- Ge4Si9C (Cm, #8), neutral silicon-on-germanium antisite (Si(Ge)) (next to 4 Si), relative to the pure elements, supercell of 28 atoms: r2SCAN (remark: doubtful: it includes the strain energy of another functional's geometry) formation energy -0.1 eV
- Ba2Au3Cu (Fmmm, #69), neutral barium monovacancy (V(Ba)) (next to 10 Au and 2 Cu), relative to the pure elements, supercell of 36 atoms: r2SCAN formation energy 3.2 eV
- LaB2C (R-3m), neutral B-on-C antisite, 48-atom cell, from the pure elements: PET-OMAD-S (machine-learned potential) formation energy 0.7 eV
- ZrTiTe4 (P2/m, #10), neutral interstitial nitrogen atom (N(i)), relative to the pure elements, supercell of 48 atoms: r2SCAN+D3(BJ) formation energy 0.0 eV
- Sc10Sn3Sb3 (P-62m, #189), neutral tin monovacancy (V(Sn)), relative to the pure elements, supercell of 32 atoms: r2SCAN-L (remark: doubtful: it includes the strain energy of another functional's geometry) formation energy 3.4 eV
- Ca3Ga4Al2 (C2/m, #12), neutral interstitial carbon atom (C(i)), relative to the pure elements, supercell of 27 atoms: r2SCAN formation energy 1.6 eV
- Mg2Hg5Te7 (Cm, #8), neutral tellurium monovacancy (V(Te)) (site 1 of 7), relative to the pure elements, supercell of 42 atoms: PBEsol formation energy 2.4 eV
- Ru3Rh2CoAl6 (Immm, #71), neutral cobalt-on-ruthenium antisite (Co(Ru)) (site 2 of 2), relative to the pure elements, supercell of 24 atoms: BLYP (remark: doubtful: it includes the strain energy of another functional's geometry) formation energy 0.0 eV